With r2SCAN, we obtain for interstitial Co in monoclinic HfO2 in P21/c, no. 14 (charge -1, atom: O with 4 Hf at 2.09 to 2.35 Å, 2.9 Å from the defect) a ground-state Bader charge of O of -1.35 e and a change in O Bader charge relative to the perfect crystal of 0.00 e.

Calculations on the Sr–Nb complex (Sr_Zr–Nb_Zr) in monoclinic ZrO2 in P21/c, no. 14 (in the q = -1 charge state) with r2SCAN yield a net atomic charge from Bader analysis for one O atom 4.0 Å from the center of the defect of -1.32 e, a net atomic charge from Bader analysis for one O atom 4.2 Å from the center of the defect of -1.36 e and a net atomic charge from Bader analysis for one O atom 4.3 Å from the center of the defect of -1.34 e.

Calculations on Hf on Ga's site next to interstitial O in beta-Ga2O3 in C2/m (charge +1, on the Ga site with 6 O at 1.94 to 2.07 Å and the O site with 3 Ga at 1.84 to 1.94 Å) with r2SCAN yield a mean Bader charge per atom for 2 O atoms lying 2.9 Å from the defect center of -1.27 e, a net atomic charge from Bader analysis for one Ga atom 3.0 Å from the center of the defect of 1.99 e, a net atomic charge from Bader analysis for one O atom 3.1 Å from the center of the defect of -1.33 e, a mean Bader charge per atom for 2 O atoms lying 3.7 Å from the defect center of -1.29 e, a net atomic charge from Bader analysis for one Ga atom 3.9 Å from the center of the defect of 2.00 e and a net atomic charge from Bader analysis for one O atom 4.8 Å from the center of the defect of -1.30 e.

Calculations on an O atom (in C13H17O4Zr; bonded to C and O; accepting an H bond from O; one of 2 alike) of the adsorbed product of the step O-Zr(MeCp)2(OMe)* + O3 → O-Zr(MeCp)(OMe)(MeCpO3)* (earlier: Zr(MeCp)2Me(OMe) binds at O-H and loses Me as CH4) on (101)-oriented α-cristobalite SiO2 with a single-silanol surface concentration of 4.9 × 10¹⁴ cm⁻² (surface coverage 0.61 nm⁻²) with r2SCAN on r2SCAN+rVV10 geometries (remark: the product may have lower forms) yield a Bader charge on O in the ground state of -0.58 e.